First-principles data

## rock-salt CsCl (Fm-3m), +1% biaxial strain in the (001) plane
DFT (PBEsol) results
lowest optical-branch frequency at the BZ center (negative for an imaginary mode): 89.63 cm⁻¹
average ε∞: 2.476
zero-frequency electronic refractive index (directional average): 1.573
optical anisotropy Δn (ne − no): 0.006
expt.: unstrained CsCl (phase not stated): electronic permittivity 2.6 (square of refractive index, labelled sodium D line); unstrained CsCl (rock-salt, Fm-3m): refractive index 1.543 (at 486 nm, high-temperature phase)